First-principles data

| Crystal | Symmetry | Case | Theory | Remark | Result | experiment |
|---|---|---|---|---|---|---|
| La4CuGaAs2F2 | P6_3/mmc, hexagonal | - | r²SCAN | - | cell volume per atom 23.7 Å^3/atom | - |
| CoIrGe2 | Pmn21 | - | r²SCAN | - | net spin moment 0.00 μ_B/atom | - |
| Pt2GaGe (100) | P2_1, monoclinic | - | BEEF-vdW, on RPBE's structures | - | O adsorption energy (BEEF-vdW) 0.38 eV; ΔE_CO* (BEEF-vdW) -1.01 eV; difference in adsorption energies (O minus CO) at the BEEF-vdW level 1.39 eV | - |
| SrBi2O4 | Pnma, orthorhombic | - | r²SCAN+rVV10 | - | formation energy -1.89 eV per atom | - |
| ScSeS | P-1 | (010) surface | r²SCAN | - | E_surf 0.31 J/m^2 | - |
| Mg4InPTe4 | Imm2, orthorhombic | - | HSE06 | - | net spin moment 0.00 μ_B/atom | - |
| AlF3 | P1, triclinic | - | HSE06 | - | theoretical smallest direct gap 9.31 eV | AlF3 (R-3c): band gap = 11.0 eV (approximate value) |
| SiTeS | I212121 | - | the study of doping limits (r²SCAN+rVV10, against HSE06's band edges) | - | Fermi-level limit for hole doping, measured upward from the top of the valence band -0.77 eV | - |
| ZnScAlO4 | P2/m | - | r²SCAN | - | ρ 4.42 g/cc; decomposition energy (negative if stable) 55 meV atom⁻¹; energy of cohesion 5.93 eV per atom | - |
| KLiBa2Th4CO3F12 (001) | Cmmm, orthorhombic | - | r²SCAN+rVV10 | - | ionization potential (semilocal DFT) 1.34 eV; CBM depth below vacuum (semi-local functional) -1.90 eV | - |
| Rb3Bi2V3O12 | C2/c, monoclinic | - | r²SCAN | - | net spin moment 0.00 μ_B/atom | - |
| In17PaMo2TcO36 | P1, triclinic | - | r²SCAN | - | cell volume per atom 12.5 Å^3/atom | - |
| cubic La2O3 | Ia-3, cubic | - | r²SCAN | - | ρ 5.87 g/cc; decomposition energy (negative if stable) -443 meV atom⁻¹; energy of cohesion 6.96 eV per atom | density = 5.898 g/cm³ (cubic); La2O3 (P-3m1): cohesive energy = 6.98 eV per atom (atomization enthalpy at 298 K, from measured heats, thermochemical cycle) |
| Nb2Mo3Ni7P11S2 | P3m1 | - | r²SCAN | - | formation energy -0.67 eV per atom | - |
| Li7BiTe2 | Immm, orthorhombic | - | r²SCAN+rVV10 | - | bulk modulus B_0 28 GPa | - |
| Sc6Se5 | C2/m, monoclinic | - | r²SCAN | - | theoretical E_gap 0.00 eV | - |
| BiTeI | P3m1 | - | rev-vdW-DF2 | - | ρ 6.70 g/cc; decomposition energy (negative if stable) -29 meV atom⁻¹ | density = 6.91 g/cm³ (experimental density) |
| Sn3Ta7O20 | C2/c, monoclinic | - | PBEsol | - | ρ 8.27 g/cc; decomposition energy (negative if stable) 59 meV atom⁻¹; density of states at the Fermi level 0.25 per eV per atom | - |
| CsAlAs2Se5 | P1 | - | r²SCAN | - | cell volume per atom 31.6 Å^3/atom | - |
| LaAg2In | Fm-3m, cubic | - | PBEsol | - | ρ 8.68 g/cc; decomposition energy (negative if stable) 6 meV atom⁻¹; density of states at the Fermi level 0.37 per eV per atom | - |
| HfSnO4 (012) | P2_12_12, orthorhombic | - | r²SCAN | - | E_surf 1.66 J/m^2 | - |
| Gd2Th2UO10 (11-2) | C2/m, monoclinic | - | r²SCAN | - | ionisation energy 6.38 eV | - |
| Nb2CSe2 | R-3m, rhombohedral | - | r²SCAN+rVV10 | - | net spin moment 0.00 μ_B/atom | - |
| LaRh2As (131) | Cmcm, orthorhombic | - | r²SCAN | on (131), C next to Rh, H to La and Rh | E_a(CH4(g) dissociative adsorption, r2SCAN) 0.76 eV; energy barrier for CH4 dissociation from the molecularly adsorbed state (r²SCAN) 1.00 eV; transition-state (TS) energy for CH4 splitting at the r2SCAN level 0.76 eV | - |